First-principles data

DFT-PBEsol run on PbZrO3 (space group Imma) (remark: without LO-TO splitting) finished: highest Γ-point phonon frequency = 768 cm-1
PET-OMat-S (machine-learned potential) run on Ga2AsN (space group P-4m2) finished: mean atomic volume = 17.1 Å^3/atom
DFT (r2SCAN) run on In3AlN3P (space group P3m1) finished: calculated band gap E_g = 0.00 eV
optB88-vdW run on Sr2Pd2Ag (space group Immm) (remark: doubtful: it includes the strain energy of another functional's geometry) finished: formation energy per atom = -0.62 eV atom⁻¹
DFT-PBEsol run on Sr2CuInO3S (space group P4/nmm), +1.6% biaxial strain in the (001) plane (remark: without LO-TO splitting) finished: highest Γ-point phonon frequency = 606 cm-1
mBEEF run on FeIr7 (space group Fm-3m) (remark: not the ground state) finished: magnetization M = 0.54 μ_B/atom
r²SCAN+SOC run on Hf3VC4 (space group I4/mmm) finished: mean atomic volume = 11.6 Å^3/atom
DFT (r2SCAN) run on ZrSn3S7Se (space group R3m) finished: lowest zone-center optical phonon frequency (negative if imaginary) = 30.66 cm-1, isotropic average of the lattice thermal conductivity tensor at 300 K = 1.973 W m-1 K-1, lattice thermal conductivity perpendicular to the c axis at 300 K = 1.904 W m-1 K-1, lattice thermal conductivity in the c direction at 300 K = 2.110 W m-1 K-1, direction-averaged lattice contribution to the thermal conductivity at 300 K with every element isotopically pure = 1.986 W m-1 K-1
hybrid DFT (HSE06) run on Ti4InMgC2 (space group P-6m2) finished: calculated band gap E_g = 0.00 eV
MACE-MPA-0 (machine-learned potential) run on Mo3Ni (space group Cmmm) finished: mean atomic volume = 14.6 Å^3/atom
EAM (force field) run on Ti2TaMo3 (space group P2/m) finished: polycrystalline shear modulus in the Voigt-Reuss-Hill approximation = 81.01 GPa, E_Hill = 212.0 GPa, Hill-averaged Poisson ratio = 0.309, longitudinal wave velocity of the polycrystalline aggregate = 5.569 km s⁻¹, transverse elastic wave velocity in the polycrystal = 2.930 km s⁻¹, Debye temperature Θ_D from the average sound velocity = 382.7 K
DFT (r2SCAN) run on In7N2P4As (space group R3m), -0.75% uniaxial strain along [11-20] finished: mean atomic volume = 23.0 Å^3/atom
TM run on Mg2PtCu (space group P4/mmm) (remark: doubtful) finished: electronic density of states near the Fermi level (within about 0.2 eV) = 0.308 states/eV per atom, average electron speed at the Fermi level = 8.899 10⁵ m/s
DFT (r2SCAN) run on Ga2O3 (space group R3m) finished: formation energy per atom = -2.03 eV atom⁻¹ [experiment: Ga2O3 (C2/m): formation enthalpy = -1080 kJ/mol (298 K)]
DFT (r2SCAN) run on CsSbCl6 (space group R-3), +2.4% biaxial strain in the (0001) plane, other dimensions held (remark: without LO-TO splitting) finished: highest Γ-point phonon frequency = 321 cm-1
DFT-PBEsol run on SrRuCdH6 (space group Cm) (remark: doubtful: it relaxed to a cell whose proportions differ from the given one's by over 8%) finished: lowest zone-center optical phonon frequency (negative if imaginary) = 90.06 cm-1, average high-frequency dielectric constant = 5.560, orientationally averaged refractive index in the long-wavelength limit = 2.358